Simulation summary

When the (100) surface of Zr(SO4)2 in Pnma (ending in O (out of 3 O) over O, O, half a plane of S, 2 O (out of 3 O) and S) is calculated with r2SCAN, the energy of occupied surface states above the valence band maximum is 0.95 eV and the scalar surface stress ½ Tr f (positive if tensile) is 2.0 N/m.